Simulation summary

According to r2SCAN, YFeC (space group #131) has a mass per unit volume of 5.43 g/cm³, an E_coh of 5.74 eV atom⁻¹ and an electronic density of states at the Fermi level N(EF) of 0.218 per eV per atom.
According to r2SCAN, Mn₈CoGa (space group #7) has a mass per unit volume of 6.73 g/cm³, an E_coh of 3.43 eV atom⁻¹ and an electronic density of states at the Fermi level N(EF) of 0.61 per eV per atom.
According to r2SCAN+rVV10, ordered Hg₀.₅Cd₀.₅Se (space group #160) has a mass per unit volume of 6.81 g/cm³, an energy relative to the most stable decomposition products of 15 meV atom⁻¹ and an E_coh of 2.34 eV atom⁻¹.
According to r2SCAN, Ba₂Pt₉Ag₂Zn₆ (space group #166) has a mass per unit volume of 13.04 g/cm³, an energy relative to the most stable decomposition products of 30 meV atom⁻¹, an E_coh of 4.27 eV atom⁻¹ and an electronic density of states at the Fermi level N(EF) of 0.30 per eV per atom.
According to r2SCAN+rVV10, Pd₂SBr₂ (space group #141) has a mass per unit volume of 4.70 g/cm³, an energy relative to the most stable decomposition products of 62 meV atom⁻¹ and an E_coh of 3.35 eV atom⁻¹.
According to r2SCAN, GdSi2 (space group P6/mmm) has a mass per unit volume of 6.11 g/cm³, an energy relative to the most stable decomposition products of 39 meV atom⁻¹, an E_coh of 5.03 eV atom⁻¹ and an electronic density of states at the Fermi level N(EF) of 0.34 per eV per atom. Experimentally, GdSi2 (phase not stated) has a density of 6.4 g/cm³.
According to r2SCAN, Sr2PdO2F2 (space group I4/mmm) has a mass per unit volume of 5.58 g/cm³, an E_coh of 5.00 eV atom⁻¹ and an electronic density of states at the Fermi level N(EF) of 0.377 per eV per atom.
According to r2SCAN, CsLi₂Ga₂Sn₂ (space group #166) has a mass per unit volume of 4.73 g/cm³, an E_coh of 2.65 eV atom⁻¹ and an electronic density of states at the Fermi level N(EF) of 0.25 per eV per atom.
At the r2SCAN level, W2O5 (space group C2/c) shows a mass per unit volume of 9.10 g/cm³, an energy relative to the most stable decomposition products of 71 meV atom⁻¹, an E_coh of 6.48 eV atom⁻¹ and an electronic density of states at the Fermi level N(EF) of 0.38 per eV per atom.
At the r2SCAN+rVV10 level, Rb2NaLiTe2 (space group P4/nmm) shows a mass per unit volume of 3.69 g/cm³, an energy relative to the most stable decomposition products of 3 meV atom⁻¹ and an E_coh of 2.80 eV atom⁻¹.
According to r2SCAN, Li₅Ir₂P (space group #123) (spin-restricted) has a mass per unit volume of 7.04 g/cm³, an E_coh of 3.47 eV atom⁻¹ and an electronic density of states at the Fermi level N(EF) of 0.50 per eV per atom.
According to r2SCAN+rVV10, RbBr₂ (space group #139) has a mass per unit volume of 3.56 g/cm³, an energy relative to the most stable decomposition products of 30 meV atom⁻¹ and an E_coh of 2.61 eV atom⁻¹.
At the r2SCAN+rVV10 level, Gd2O2IBr (space group P4mm) shows a mass per unit volume of 6.87 g/cm³, an energy relative to the most stable decomposition products of 5 meV atom⁻¹ and an E_coh of 5.97 eV atom⁻¹.
At the r2SCAN level, LiEu₃N₂ (space group #166) shows a mass per unit volume of 6.06 g/cm³, an energy relative to the most stable decomposition products of -1 meV atom⁻¹, an E_coh of 3.82 eV atom⁻¹ and an electronic density of states at the Fermi level N(EF) of 0.93 per eV per atom.
At the r2SCAN+U level, MnFeSiO₄ (space group #4) shows a mass per unit volume of 4.50 g/cm³ and an energy relative to the most stable decomposition products of 47 meV atom⁻¹. When MnFeSiO4 (olivine, Pnma) is measured, the density is 4.249 g/cm³ (298 K, X-ray diffraction).
According to PBE, Sc₂MoCo₃Sb₃ (space group #156) has a mass per unit volume of 7.41 g/cm³, an energy relative to the most stable decomposition products of -29 meV atom⁻¹, an E_coh of 4.69 eV atom⁻¹ and an electronic density of states at the Fermi level N(EF) of 0.20 per eV per atom.
According to r2SCAN, EuMoO₄Cl (space group #2) has a mass per unit volume of 4.52 g/cm³, an energy relative to the most stable decomposition products of -29 meV atom⁻¹ and an E_coh of 5.42 eV atom⁻¹.
At the r2SCAN level, Mn₃InC (space group #221) shows a mass per unit volume of 7.10 g/cm³, an energy relative to the most stable decomposition products of -43 meV atom⁻¹, an E_coh of 4.05 eV atom⁻¹ and an electronic density of states at the Fermi level N(EF) of 0.47 per eV per atom.
At the r2SCAN+D4 level, NbSiSe₂Br₆ (space group #1) shows a mass per unit volume of 4.06 g/cm³ and an energy relative to the most stable decomposition products of 35 meV atom⁻¹.
According to r2SCAN, NiMn₂Se₃ (space group #193) has a mass per unit volume of 5.98 g/cm³, an energy relative to the most stable decomposition products of 69 meV atom⁻¹ and an E_coh of 3.79 eV atom⁻¹.
According to r2SCAN+rVV10, Cs2ZnMn2Se4 (space group P42/nnm) has a mass per unit volume of 4.87 g/cm³, an energy relative to the most stable decomposition products of 28 meV atom⁻¹ and an E_coh of 3.49 eV atom⁻¹.
According to r2SCAN, Ca₄PtAu₂Pb (space group #123) has a mass per unit volume of 8.18 g/cm³, an energy relative to the most stable decomposition products of 47 meV atom⁻¹, an E_coh of 3.75 eV atom⁻¹ and an electronic density of states at the Fermi level N(EF) of 0.54 per eV per atom.
At the r2SCAN level, MoH (space group F-43m) shows a mass per unit volume of 8.54 g/cm³, an E_coh of 3.81 eV atom⁻¹ and an electronic density of states at the Fermi level N(EF) of 0.39 per eV per atom.
According to r2SCAN+U, Sr3Co2O7 (space group I4/mmm) has a mass per unit volume of 5.52 g/cm³, an energy relative to the most stable decomposition products of 45 meV atom⁻¹ and an electronic density of states at the Fermi level N(EF) of 0.08 per eV per atom.
According to r2SCAN, YPt₂Sn (space group #225) has a mass per unit volume of 12.75 g/cm³, an energy relative to the most stable decomposition products of 160 meV atom⁻¹, an E_coh of 5.61 eV atom⁻¹ and an electronic density of states at the Fermi level N(EF) of 0.45 per eV per atom.
According to r2SCAN, BaCa2 (space group P63/mmc) has a mass per unit volume of 2.43 g/cm³ and an E_coh of 1.99 eV atom⁻¹.
At the r2SCAN+U level, KCoMn₂O₆ (space group #12) shows a mass per unit volume of 3.77 g/cm³.
At the r2SCAN level, BaHfS₃ (barium hafnium sulfide) (space group #62) shows a mass per unit volume of 5.55 g/cm³, an energy relative to the most stable decomposition products of -23 meV atom⁻¹ and an E_coh of 5.59 eV atom⁻¹.
According to r2SCAN, BeAs₂O₆ (space group #121) has a mass per unit volume of 2.75 g/cm³, an energy relative to the most stable decomposition products of 17 meV atom⁻¹ and an E_coh of 4.57 eV atom⁻¹.
At the r2SCAN+U+rVV10 level, CsFe₂OCl₅ (space group #12) shows a mass per unit volume of 2.71 g/cm³ and an energy relative to the most stable decomposition products of 64 meV atom⁻¹.
At the r2SCAN+rVV10 level, Zn₂GaAsTe₂ (space group #31) shows a mass per unit volume of 5.63 g/cm³, an energy relative to the most stable decomposition products of 31 meV atom⁻¹ and an E_coh of 2.88 eV atom⁻¹.
At the r2SCAN level, As4S (space group C2/c) shows a mass per unit volume of 4.44 g/cm³, an energy relative to the most stable decomposition products of 98 meV atom⁻¹ and an E_coh of 2.86 eV atom⁻¹. In experiments on As4S (duranusite, Pmna), the density is 4.5 g/cm³ (calculated from cell, X-ray).